Computed values

| Formula | Space group | Case | Method | Remark | Result |
|---|---|---|---|---|---|
| Li2Mg2O12S3 | Pbcn, no. 60 | nitrogen substituting for oxygen, 8d site (0.18, 0.17, 0.74) | DFT-HSE06 | - | (+/0) thermodynamic transition level above the valence band edge 0.92 eV; (+/0) thermodynamic transition level below the conduction band edge 6.85 eV; (0/-) thermodynamic transition level above the valence band edge 3.03 eV; (0/-) thermodynamic transition level below the conduction band edge 4.74 eV |
| CmPt2 | Fd-3m | (100) surface, ending in half a plane of Cm over 2 Pt | DFT-r2SCAN | - | surface formation energy 1.5 J/m^2 |
| β-Ga2O3 | C2/m | C on O's site next to Fe on Ga's site | PBE0 | the host may rearrange around C_O–Fe_Ga(+6); C_O–Fe_Ga(+6) may not be converged; the host may rearrange around C_O–Fe_Ga(+5); C_O–Fe_Ga(+5) may not be converged | (6+/5+) thermodynamic transition level above the valence band edge 1.85 eV |
| indium phosphide | - | iron substituting for indium, at the defect's most favorable μ limit | r2SCAN+rVV10 with HSE06 band edges | - | formation energy for E_F in the middle of the band gap 1.63 eV |
| BaBr6Th | Pmma, no. 51 | bromine vacancy defect, Wyckoff 2f, x = 0.25, y = 0.5, z = 0.04 | r2SCAN+rVV10 with HSE06 band edges | further charges may be stable | (+/0) thermodynamic transition level above the valence band edge 3.23 eV; (+/0) thermodynamic transition level below the conduction band edge 0.77 eV |
| monoclinic silver(II) oxide | - | - | DFT-r2SCAN | - | theoretical lowest direct bandgap 0.45 eV |
| NbS4 | C2/c | N on S's site, site 8f at 0.23 0.31 0.76 | r2SCAN+rVV10 with HSE06 band edges | - | ZPL for capture of a valence-band hole (initial charge state -1) 0.93 eV; relaxation energy for hole capture in charge state -1 0.21 eV; average phonon energy for hole capture in charge state -1 40 meV; crossing-point barrier for nonradiative multiphonon hole capture by the center in charge state -1 0.62 eV; emission maximum assuming radiative hole capture by a center of charge -1 0.72 eV; spectral width of the emission at T = 300 K (h⁺ capture, initial q = -1) 0.27 eV |
| stannite Cu2HgSiTe4 | I-42m | Hg on Cu's site | DFT-HSE06 | - | (+/0) thermodynamic transition level above the valence band edge 0.84 eV; (+/0) thermodynamic transition level below the conduction band edge 0.00 eV |